DFT results

Be2SiO4 [R-3] by HSEsol -> static dielectric constant 6 [observed: static permittivity 6.22]